Relaxed structures from a DFT study of Cr at the coincidence interface of Ir(111) with Ti-terminated TiN(111)

They can include metastable forms and reference structures, such as a clean host or a free molecule. Learned potentials proposed many of the starting structures, and made any amorphous part.

A slab (CrIr96N39Ti52, net moment 8.4 μB), relaxed in r2SCAN with the first 42 atoms held:
188
Lattice="10.8748 0 0 -5.4374 9.4178 0 0 0 33.45" pbc="T T F"
N 9.21 0.513 12.511
N 1.273 1.18 12.511
N 4.221 1.892 12.548
N 7.12 2.71 12.548
N -0.82 3.412 12.482
N 2.065 4.091 12.491
N 4.962 4.812 12.548
N -2.931 5.579 12.491
N -0.003 6.277 12.458
N 2.887 7.002 12.482
N 5.82 7.72 12.511
N -2.076 8.417 12.482
N 0.857 9.162 12.491
Ti 2.953 0.66 13.664
Ti 5.983 1.402 13.664
Ti 8.821 2.228 13.664
Ti 0.802 2.857 13.676
Ti 3.657 3.531 13.664
Ti 6.663 4.481 13.664
Ti -1.256 5.127 13.667
Ti 1.619 5.767 13.667
Ti 4.529 6.525 13.664
Ti -3.367 7.29 13.676
Ti -0.372 7.937 13.667
Ti 2.556 8.684 13.676
Ti 5.435 9.417 13.651
Ir -0.034 1.551 15.805
Ir -1.351 3.859 15.848
Ir -0.003 6.277 15.814
Ir 2.764 6.319 15.848
Ir 4.106 8.614 15.805
Ir -4.081 8.667 15.805
Ir -1.423 8.653 15.848
Ir 8.103 1.493 15.865
Ir 2.675 1.649 15.865
Ir 1.406 3.979 15.853
Ir -2.698 6.206 15.853
Ir 5.525 6.271 15.865
Ir 1.283 8.647 15.853
Ir 5.364 1.596 15.988
Ir 6.804 3.847 15.988
Ir 4.135 3.97 15.988
Cr -0.007 6.285 4.377
Ti 2.93 0.712 6.501
Ti 5.853 1.431 6.505
Ti 8.785 2.174 6.502
Ti 0.823 2.921 6.501
Ti 3.746 3.631 6.506
Ti 6.703 4.354 6.505
Ti -1.239 5.086 6.515
Ti 1.645 5.801 6.513
Ti 4.595 6.524 6.501
Ti -3.33 7.24 6.495
Ti -0.418 7.945 6.515
Ti 2.493 8.68 6.493
Ti 5.427 9.408 6.484
N 4.595 0.249 7.617
N 7.533 0.965 7.605
N -0.415 1.687 7.6
N 2.503 2.406 7.601
N 5.434 3.138 7.599
N 8.357 3.852 7.614
N 0.416 4.583 7.633
N 3.355 5.312 7.612
N 6.267 6.041 7.605
N -1.682 6.761 7.633
N 1.256 7.49 7.632
N 4.175 8.212 7.604
N -3.772 8.928 7.6
Ti 9.2 0.485 8.81
Ti 1.255 1.203 8.809
Ti 4.181 1.933 8.823
Ti 7.103 2.656 8.824
Ti -0.852 3.376 8.825
Ti 2.096 4.098 8.823
Ti 5.018 4.825 8.824
Ti -2.939 5.549 8.822
Ti -0.002 6.276 8.837
Ti 2.933 6.992 8.822
Ti 5.851 7.725 8.811
Ti -2.093 8.462 8.824
Ti 0.836 9.185 8.823
N 2.927 0.72 10.064
N 5.855 1.454 10.074
N 8.782 2.176 10.066
N 0.84 2.891 10.058
N 3.766 3.615 10.074
N 6.682 4.344 10.074
N -1.262 5.067 10.06
N 1.674 5.793 10.06
N 4.593 6.518 10.065
N -3.356 7.239 10.058
N -0.422 7.972 10.06
N 2.506 8.699 10.058
N 5.434 9.416 10.06
Ti 4.614 0.233 11.317
Ti 7.545 0.978 11.31
Ti -0.407 1.694 11.295
Ti 2.508 2.39 11.31
Ti 5.434 3.138 11.348
Ti 8.36 3.879 11.317
Ti 0.423 4.584 11.31
Ti 3.329 5.301 11.317
Ti 6.25 6.045 11.31
Ti -1.682 6.754 11.31
Ti 1.25 7.492 11.31
Ti 4.167 8.218 11.295
Ti -3.769 8.918 11.295
Ir 1.344 0.803 18.115
Ir 9.502 0.763 18.115
Ir 0.006 3.152 18.119
Ir -1.343 5.479 18.135
Ir 1.357 5.517 18.135
Ir -2.714 7.833 18.119
Ir -0.025 7.837 18.136
Ir 2.699 7.848 18.119
Ir 5.457 7.848 18.115
Ir 4.033 0.783 18.155
Ir 6.756 0.759 18.152
Ir 5.434 3.138 18.193
Ir 8.176 3.102 18.156
Ir 2.713 3.184 18.151
Ir 4.094 5.53 18.155
Ir 6.833 5.472 18.151
Ir 8.152 0 20.343
Ir -1.349 2.341 20.345
Ir 1.36 2.354 20.343
Ir 0.008 4.705 20.344
Ir -1.369 7.055 20.344
Ir 1.354 7.072 20.345
Ir 4.08 7.079 20.345
Ir 6.795 7.06 20.343
Ir -2.737 9.412 20.345
Ir 5.435 9.417 20.334
Ir 6.797 2.344 20.364
Ir 4.067 2.356 20.364
Ir -2.708 4.693 20.354
Ir 2.723 4.726 20.354
Ir 5.442 4.714 20.364
Ir -0.021 9.413 20.354
Ir -0.001 1.566 22.577
Ir 2.713 1.565 22.578
Ir 5.435 1.566 22.578
Ir 8.158 1.566 22.578
Ir -1.359 3.921 22.57
Ir 1.357 3.922 22.57
Ir 4.074 3.925 22.578
Ir 6.797 3.923 22.578
Ir -2.721 6.278 22.57
Ir -0.002 6.277 22.564
Ir 2.717 6.28 22.571
Ir 5.435 6.282 22.578
Ir -4.083 8.632 22.577
Ir -1.365 8.631 22.571
Ir 1.358 8.632 22.57
Ir 4.077 8.634 22.577
Ir 1.357 0.782 24.786
Ir 4.075 0.782 24.783
Ir 6.795 0.782 24.783
Ir 9.515 0.783 24.787
Ir 0 3.138 24.782
Ir 2.716 3.139 24.782
Ir 5.436 3.138 24.784
Ir 8.157 3.137 24.783
Ir -1.359 5.491 24.779
Ir 1.357 5.494 24.779
Ir 4.076 5.495 24.783
Ir 6.796 5.493 24.782
Ir -2.721 7.845 24.782
Ir -0.004 7.846 24.779
Ir 2.715 7.848 24.783
Ir 5.435 7.848 24.787
Ir 8.154 0.001 26.956
Ir -1.359 2.353 26.956
Ir 1.361 2.353 26.956
Ir 4.077 2.352 26.954
Ir 6.796 2.353 26.954
Ir 0.001 4.707 26.952
Ir 2.719 4.708 26.953
Ir 5.436 4.707 26.954
Ir 8.156 4.706 26.953
Ir -1.361 7.06 26.952
Ir 1.358 7.063 26.952
Ir 4.076 7.063 26.956
Ir 6.794 7.06 26.956
Ir -2.72 9.415 26.956
Ir -0.002 9.416 26.953
Ir 5.436 9.417 26.958

A slab (CrIr96N39Ti52, net moment 8.4 μB), relaxed in r2SCAN with the first 42 atoms held:
188
Lattice="10.8748 0 0 -5.4374 9.4178 0 0 0 33.45" pbc="T T F"
N 9.21 0.513 12.511
N 1.273 1.18 12.511
N 4.221 1.892 12.548
N 7.12 2.71 12.548
N -0.82 3.412 12.482
N 2.065 4.091 12.491
N 4.962 4.812 12.548
N -2.931 5.579 12.491
N -0.003 6.277 12.458
N 2.887 7.002 12.482
N 5.82 7.72 12.511
N -2.076 8.417 12.482
N 0.857 9.162 12.491
Ti 2.953 0.66 13.664
Ti 5.983 1.402 13.664
Ti 8.821 2.228 13.664
Ti 0.802 2.857 13.676
Ti 3.657 3.531 13.664
Ti 6.663 4.481 13.664
Ti -1.256 5.127 13.667
Ti 1.619 5.767 13.667
Ti 4.529 6.525 13.664
Ti -3.367 7.29 13.676
Ti -0.372 7.937 13.667
Ti 2.556 8.684 13.676
Ti 5.435 9.417 13.651
Ir -0.034 1.551 15.805
Ir -1.351 3.859 15.848
Ir -0.003 6.277 15.814
Ir 2.764 6.319 15.848
Ir 4.106 8.614 15.805
Ir -4.081 8.667 15.805
Ir -1.423 8.653 15.848
Ir 8.103 1.493 15.865
Ir 2.675 1.649 15.865
Ir 1.406 3.979 15.853
Ir -2.698 6.206 15.853
Ir 5.525 6.271 15.865
Ir 1.283 8.647 15.853
Ir 5.364 1.596 15.988
Ir 6.804 3.847 15.988
Ir 4.135 3.97 15.988
Cr 5.856 7.721 4.379
Ti 2.911 0.71 6.496
Ti 5.848 1.442 6.492
Ti 8.782 2.16 6.5
Ti 0.834 2.877 6.498
Ti 3.768 3.624 6.507
Ti 6.677 4.368 6.507
Ti -1.274 5.078 6.501
Ti 1.687 5.806 6.499
Ti 4.616 6.537 6.517
Ti -3.377 7.249 6.515
Ti -0.427 7.975 6.501
Ti 2.526 8.689 6.495
Ti 5.44 9.392 6.512
N 4.597 0.244 7.609
N 7.522 0.965 7.605
N -0.425 1.698 7.612
N 2.516 2.408 7.605
N 5.438 3.135 7.609
N 8.354 3.858 7.603
N 0.416 4.585 7.591
N 3.34 5.298 7.615
N 6.267 6.031 7.638
N -1.667 6.763 7.608
N 1.251 7.494 7.601
N 4.173 8.212 7.633
N -3.764 8.935 7.632
Ti 9.198 0.495 8.822
Ti 1.252 1.212 8.822
Ti 4.185 1.93 8.822
Ti 7.106 2.659 8.822
Ti -0.846 3.384 8.813
Ti 2.084 4.094 8.812
Ti 5.004 4.819 8.835
Ti -2.926 5.557 8.823
Ti 0.001 6.278 8.807
Ti 2.92 6.991 8.823
Ti 5.85 7.724 8.844
Ti -2.083 8.447 8.823
Ti 0.839 9.177 8.812
N 10.87 0.002 10.069
N 2.929 0.716 10.065
N 5.856 1.452 10.072
N 8.781 2.183 10.064
N 0.839 2.895 10.059
N 3.761 3.612 10.075
N 6.683 4.345 10.074
N -1.256 5.07 10.053
N 1.668 5.791 10.053
N 4.586 6.515 10.072
N -3.351 7.238 10.066
N -0.417 7.968 10.054
N 2.507 8.7 10.059
Ti 4.613 0.235 11.317
Ti 7.542 0.977 11.311
Ti -0.408 1.695 11.295
Ti 2.512 2.392 11.311
Ti 8.36 3.877 11.317
Ti 0.422 4.585 11.306
Ti 3.33 5.302 11.317
Ti 6.251 6.042 11.313
Ti -1.681 6.753 11.309
Ti 1.248 7.493 11.308
Ti 4.166 8.218 11.297
Ti -3.766 8.919 11.297
Ti 5.436 3.137 11.351
Ir 1.344 0.803 18.115
Ir 9.502 0.763 18.115
Ir 0.006 3.152 18.119
Ir -1.343 5.479 18.135
Ir 1.357 5.517 18.135
Ir -2.714 7.833 18.119
Ir -0.025 7.837 18.136
Ir 2.699 7.848 18.119
Ir 5.457 7.848 18.115
Ir 4.033 0.782 18.156
Ir 6.756 0.759 18.151
Ir 5.434 3.138 18.193
Ir 8.176 3.103 18.156
Ir 2.713 3.184 18.151
Ir 4.094 5.53 18.155
Ir 6.833 5.472 18.151
Ir 8.152 0 20.343
Ir -1.349 2.341 20.345
Ir 1.36 2.354 20.343
Ir 0.008 4.705 20.344
Ir -1.369 7.055 20.345
Ir 1.354 7.072 20.345
Ir 4.08 7.079 20.345
Ir 6.795 7.06 20.343
Ir -2.737 9.412 20.345
Ir 5.435 9.416 20.334
Ir 6.797 2.344 20.364
Ir 4.067 2.356 20.364
Ir -2.708 4.693 20.354
Ir 2.723 4.726 20.354
Ir 5.442 4.714 20.364
Ir -0.021 9.413 20.354
Ir -0.001 1.566 22.577
Ir 2.713 1.565 22.578
Ir 5.435 1.566 22.578
Ir 8.158 1.566 22.578
Ir -1.359 3.921 22.571
Ir 1.357 3.922 22.57
Ir 4.074 3.925 22.578
Ir 6.797 3.923 22.578
Ir -2.721 6.278 22.57
Ir -0.002 6.277 22.564
Ir 2.717 6.28 22.571
Ir 5.435 6.282 22.578
Ir -4.083 8.632 22.577
Ir -1.365 8.63 22.571
Ir 1.358 8.632 22.57
Ir 4.077 8.634 22.577
Ir 1.357 0.782 24.786
Ir 4.075 0.782 24.783
Ir 6.795 0.782 24.783
Ir 9.515 0.783 24.787
Ir 0 3.138 24.782
Ir 2.716 3.139 24.782
Ir 5.436 3.138 24.784
Ir 8.157 3.137 24.783
Ir -1.359 5.491 24.779
Ir 1.357 5.494 24.779
Ir 4.076 5.495 24.783
Ir 6.796 5.493 24.782
Ir -2.721 7.845 24.782
Ir -0.004 7.846 24.779
Ir 2.715 7.848 24.783
Ir 5.435 7.848 24.787
Ir 8.154 0.001 26.956
Ir -1.359 2.353 26.956
Ir 1.361 2.353 26.956
Ir 4.077 2.352 26.954
Ir 6.795 2.353 26.954
Ir 0.001 4.707 26.952
Ir 2.719 4.708 26.953
Ir 5.436 4.707 26.954
Ir 8.156 4.706 26.953
Ir -1.361 7.06 26.952
Ir 1.358 7.063 26.952
Ir 4.076 7.063 26.956
Ir 6.794 7.06 26.956
Ir -2.72 9.415 26.956
Ir -0.003 9.416 26.953
Ir 5.436 9.417 26.958

A slab (CrIr96N39Ti52, net moment 10 μB), relaxed in r2SCAN with the first 42 atoms held:
188
Lattice="10.8748 0 0 -5.4374 9.4178 0 0 0 33.45" pbc="T T F"
N 9.21 0.513 12.511
N 1.273 1.18 12.511
N 4.221 1.892 12.548
N 7.12 2.71 12.548
N -0.82 3.412 12.482
N 2.065 4.091 12.491
N 4.962 4.812 12.548
N -2.931 5.579 12.491
N -0.003 6.277 12.458
N 2.887 7.002 12.482
N 5.82 7.72 12.511
N -2.076 8.417 12.482
N 0.857 9.162 12.491
Ti 2.953 0.66 13.664
Ti 5.983 1.402 13.664
Ti 8.821 2.228 13.664
Ti 0.802 2.857 13.676
Ti 3.657 3.531 13.664
Ti 6.663 4.481 13.664
Ti -1.256 5.127 13.667
Ti 1.619 5.767 13.667
Ti 4.529 6.525 13.664
Ti -3.367 7.29 13.676
Ti -0.372 7.937 13.667
Ti 2.556 8.684 13.676
Ti 5.435 9.417 13.651
Ir -0.034 1.551 15.805
Ir -1.351 3.859 15.848
Ir -0.003 6.277 15.814
Ir 2.764 6.319 15.848
Ir 4.106 8.614 15.805
Ir -4.081 8.667 15.805
Ir -1.423 8.653 15.848
Ir 8.103 1.493 15.865
Ir 2.675 1.649 15.865
Ir 1.406 3.979 15.853
Ir -2.698 6.206 15.853
Ir 5.525 6.271 15.865
Ir 1.283 8.647 15.853
Ir 5.364 1.596 15.988
Ir 6.804 3.847 15.988
Ir 4.135 3.97 15.988
Cr 5.436 3.134 4.373
Ti 2.933 0.734 6.503
Ti 5.849 1.467 6.532
Ti 8.766 2.174 6.503
Ti 0.846 2.902 6.499
Ti 3.78 3.614 6.533
Ti 6.672 4.332 6.532
Ti -1.272 5.066 6.499
Ti 1.679 5.784 6.499
Ti 4.602 6.505 6.503
Ti -3.351 7.229 6.5
Ti -0.418 7.981 6.5
Ti 2.495 8.7 6.499
Ti 5.434 9.417 6.483
N 4.591 0.239 7.615
N 7.533 0.97 7.616
N -0.424 1.694 7.593
N 2.507 2.404 7.616
N 8.366 3.857 7.615
N 0.412 4.587 7.604
N 3.345 5.317 7.615
N 6.263 6.04 7.616
N -1.675 6.762 7.604
N 1.253 7.482 7.604
N 4.177 8.204 7.593
N -3.762 8.933 7.593
N 5.434 3.138 7.679
Ti 9.201 0.483 8.81
Ti 1.253 1.203 8.81
Ti 4.176 1.919 8.845
Ti 7.119 2.657 8.845
Ti -0.842 3.38 8.816
Ti 2.088 4.098 8.817
Ti 5.009 4.837 8.845
Ti -2.935 5.556 8.817
Ti -0.003 6.277 8.806
Ti 2.926 6.999 8.816
Ti 5.85 7.727 8.81
Ti -2.092 8.453 8.816
Ti 0.839 9.177 8.817
N 2.925 0.712 10.068
N 5.857 1.45 10.082
N 8.79 2.178 10.068
N 0.84 2.891 10.059
N 3.762 3.616 10.082
N 6.684 4.347 10.082
N -1.257 5.069 10.053
N 1.67 5.795 10.053
N 4.588 6.524 10.068
N -3.357 7.239 10.059
N -0.422 7.967 10.053
N 2.507 8.7 10.059
N 5.434 9.416 10.061
Ti 4.614 0.231 11.32
Ti 7.543 0.975 11.312
Ti -0.41 1.694 11.292
Ti 2.507 2.393 11.312
Ti 8.361 3.88 11.32
Ti 0.422 4.585 11.306
Ti 3.328 5.302 11.32
Ti 6.253 6.045 11.312
Ti -1.68 6.754 11.307
Ti 1.249 7.491 11.306
Ti 4.169 8.216 11.292
Ti -3.768 8.92 11.292
Ti 5.434 3.138 11.355
Ir 1.345 0.803 18.115
Ir 9.503 0.763 18.115
Ir 0.007 3.153 18.118
Ir -1.342 5.479 18.135
Ir 1.358 5.517 18.135
Ir -2.713 7.833 18.119
Ir -0.024 7.837 18.136
Ir 2.7 7.848 18.118
Ir 5.458 7.848 18.115
Ir 4.034 0.782 18.156
Ir 6.757 0.76 18.152
Ir 5.435 3.138 18.193
Ir 8.177 3.103 18.155
Ir 2.714 3.184 18.151
Ir 4.095 5.53 18.155
Ir 6.834 5.472 18.151
Ir 8.153 0 20.343
Ir -1.348 2.342 20.345
Ir 1.361 2.354 20.343
Ir 0.009 4.705 20.344
Ir -1.368 7.055 20.345
Ir 1.356 7.073 20.345
Ir 4.081 7.079 20.345
Ir 6.796 7.06 20.343
Ir -2.736 9.412 20.345
Ir 5.437 9.417 20.333
Ir 6.798 2.344 20.364
Ir 4.069 2.356 20.364
Ir -2.707 4.693 20.354
Ir 2.725 4.726 20.354
Ir 5.444 4.714 20.364
Ir -0.02 9.414 20.354
Ir 0.001 1.566 22.577
Ir 2.714 1.566 22.578
Ir 5.436 1.566 22.578
Ir 8.16 1.566 22.578
Ir -1.357 3.921 22.57
Ir 1.359 3.922 22.57
Ir 4.076 3.925 22.578
Ir 6.799 3.923 22.578
Ir -2.719 6.278 22.57
Ir -0.001 6.278 22.564
Ir 2.719 6.281 22.571
Ir 5.437 6.282 22.578
Ir -4.081 8.632 22.577
Ir -1.363 8.631 22.571
Ir 1.36 8.632 22.57
Ir 4.079 8.634 22.577
Ir 1.359 0.783 24.786
Ir 4.077 0.783 24.783
Ir 6.797 0.783 24.782
Ir 9.517 0.784 24.787
Ir 0.002 3.139 24.782
Ir 2.718 3.139 24.782
Ir 5.438 3.139 24.784
Ir 8.159 3.138 24.783
Ir -1.357 5.492 24.779
Ir 1.359 5.495 24.779
Ir 4.078 5.496 24.783
Ir 6.798 5.493 24.782
Ir -2.719 7.845 24.782
Ir -0.002 7.846 24.779
Ir 2.717 7.849 24.783
Ir 5.437 7.848 24.786
Ir 0.001 -0.001 26.958
Ir 5.437 -0.001 26.953
Ir 8.156 0.002 26.956
Ir -1.357 2.354 26.956
Ir 1.363 2.353 26.956
Ir 4.079 2.353 26.954
Ir 6.798 2.354 26.954
Ir -2.717 4.707 26.953
Ir 0.003 4.708 26.952
Ir 2.72 4.709 26.953
Ir 5.438 4.708 26.954
Ir -1.359 7.061 26.952
Ir 1.36 7.064 26.952
Ir 4.078 7.064 26.955
Ir 6.796 7.061 26.955
Ir -2.718 9.416 26.956

A slab (CrIr96N39Ti52, net moment 2.7 μB), relaxed in r2SCAN with the first 42 atoms held:
188
Lattice="10.8748 0 0 -5.4374 9.4178 0 0 0 33.45" pbc="T T F"
N 9.21 0.513 12.511
N 1.273 1.18 12.511
N 4.221 1.892 12.548
N 7.12 2.71 12.548
N -0.82 3.412 12.482
N 2.065 4.091 12.491
N 4.962 4.812 12.548
N -2.931 5.579 12.491
N -0.003 6.277 12.458
N 2.887 7.002 12.482
N 5.82 7.72 12.511
N -2.076 8.417 12.482
N 0.857 9.162 12.491
Ti 2.953 0.66 13.664
Ti 5.983 1.402 13.664
Ti 8.821 2.228 13.664
Ti 0.802 2.857 13.676
Ti 3.657 3.531 13.664
Ti 6.663 4.481 13.664
Ti -1.256 5.127 13.667
Ti 1.619 5.767 13.667
Ti 4.529 6.525 13.664
Ti -3.367 7.29 13.676
Ti -0.372 7.937 13.667
Ti 2.556 8.684 13.676
Ti 5.435 9.417 13.651
Ir -0.034 1.551 15.805
Ir -1.351 3.859 15.848
Ir -0.003 6.277 15.814
Ir 2.764 6.319 15.848
Ir 4.106 8.614 15.805
Ir -4.081 8.667 15.805
Ir -1.423 8.653 15.848
Ir 8.103 1.493 15.865
Ir 2.675 1.649 15.865
Ir 1.406 3.979 15.853
Ir -2.698 6.206 15.853
Ir 5.525 6.271 15.865
Ir 1.283 8.647 15.853
Ir 5.364 1.596 15.988
Ir 6.804 3.847 15.988
Ir 4.135 3.97 15.988
Cr 5.851 7.722 4.378
Ti 2.911 0.709 6.487
Ti 5.851 1.448 6.5
Ti 8.778 2.168 6.495
Ti 0.832 2.887 6.495
Ti 3.765 3.621 6.501
Ti 6.68 4.363 6.492
Ti -1.265 5.072 6.496
Ti 1.68 5.798 6.496
Ti 4.619 6.538 6.525
Ti -3.379 7.251 6.524
Ti -0.427 7.972 6.496
Ti 2.526 8.689 6.486
Ti 5.44 9.388 6.521
N 4.598 0.242 7.605
N 7.524 0.967 7.604
N -0.423 1.698 7.607
N 2.511 2.409 7.603
N 5.436 3.137 7.609
N 8.358 3.862 7.603
N 0.416 4.585 7.598
N 3.338 5.302 7.612
N 6.268 6.029 7.641
N -1.669 6.758 7.607
N 1.253 7.489 7.599
N 4.174 8.212 7.636
N -3.765 8.934 7.636
Ti 9.196 0.492 8.819
Ti 1.254 1.21 8.82
Ti 4.183 1.928 8.821
Ti 7.105 2.662 8.821
Ti -0.843 3.383 8.812
Ti 2.085 4.096 8.811
Ti 5.009 4.818 8.831
Ti -2.93 5.554 8.82
Ti 0 6.276 8.806
Ti 2.92 6.995 8.822
Ti -2.084 8.452 8.822
Ti 0.841 9.176 8.81
Ti 5.849 7.724 8.852
N 10.87 0.004 10.069
N 2.931 0.717 10.064
N 5.856 1.452 10.07
N 8.782 2.183 10.063
N 0.839 2.894 10.058
N 3.761 3.612 10.072
N 6.683 4.345 10.073
N -1.256 5.07 10.052
N 1.669 5.791 10.052
N 4.585 6.514 10.071
N -3.351 7.237 10.065
N -0.417 7.967 10.051
N 2.505 8.7 10.057
Ti 4.613 0.235 11.317
Ti 7.541 0.978 11.311
Ti -0.408 1.694 11.296
Ti 2.511 2.392 11.311
Ti 8.36 3.876 11.317
Ti 0.423 4.585 11.307
Ti 3.33 5.302 11.317
Ti 6.251 6.041 11.315
Ti -1.681 6.753 11.309
Ti 1.247 7.493 11.308
Ti 4.166 8.218 11.299
Ti -3.766 8.92 11.299
Ti 5.435 3.137 11.35
Ir 1.344 0.803 18.115
Ir 9.502 0.763 18.115
Ir 0.006 3.153 18.119
Ir -1.343 5.479 18.135
Ir 1.357 5.517 18.135
Ir -2.714 7.833 18.119
Ir -0.025 7.837 18.136
Ir 2.699 7.848 18.119
Ir 5.457 7.848 18.115
Ir 4.033 0.783 18.156
Ir 6.756 0.759 18.152
Ir 5.434 3.138 18.193
Ir 8.176 3.103 18.156
Ir 2.713 3.184 18.151
Ir 4.094 5.53 18.155
Ir 6.833 5.472 18.151
Ir 8.152 0 20.343
Ir -1.349 2.342 20.345
Ir 1.36 2.354 20.343
Ir 0.008 4.705 20.344
Ir -1.369 7.055 20.345
Ir 1.355 7.072 20.345
Ir 4.08 7.079 20.345
Ir 6.795 7.06 20.343
Ir -2.737 9.412 20.345
Ir 5.435 9.417 20.334
Ir 6.797 2.344 20.364
Ir 4.067 2.356 20.364
Ir -2.708 4.693 20.354
Ir 2.723 4.726 20.354
Ir 5.443 4.714 20.364
Ir -0.021 9.413 20.354
Ir -0.001 1.566 22.577
Ir 2.713 1.566 22.578
Ir 5.435 1.566 22.578
Ir 8.158 1.566 22.578
Ir -1.359 3.921 22.571
Ir 1.357 3.922 22.57
Ir 4.074 3.925 22.578
Ir 6.797 3.923 22.578
Ir -2.721 6.278 22.571
Ir -0.002 6.277 22.564
Ir 2.717 6.281 22.571
Ir 5.435 6.282 22.578
Ir -4.083 8.632 22.577
Ir -1.365 8.631 22.571
Ir 1.358 8.632 22.57
Ir 4.078 8.634 22.577
Ir 1.357 0.782 24.787
Ir 4.075 0.782 24.783
Ir 6.795 0.783 24.783
Ir 9.515 0.783 24.787
Ir 0 3.138 24.783
Ir 2.717 3.139 24.782
Ir 5.436 3.138 24.784
Ir 8.157 3.137 24.783
Ir -1.359 5.491 24.78
Ir 1.357 5.495 24.78
Ir 4.076 5.495 24.783
Ir 6.796 5.493 24.783
Ir -2.721 7.845 24.783
Ir -0.004 7.846 24.779
Ir 2.715 7.849 24.783
Ir 5.435 7.848 24.787
Ir 8.154 0.001 26.956
Ir -1.359 2.353 26.956
Ir 1.361 2.353 26.956
Ir 4.077 2.352 26.955
Ir 6.795 2.353 26.954
Ir 0.001 4.707 26.953
Ir 2.719 4.708 26.953
Ir 5.436 4.707 26.955
Ir 8.156 4.706 26.953
Ir -1.361 7.06 26.952
Ir 1.358 7.063 26.952
Ir 4.076 7.063 26.956
Ir 6.795 7.06 26.956
Ir -2.72 9.415 26.956
Ir -0.002 9.417 26.953
Ir 5.436 9.417 26.958
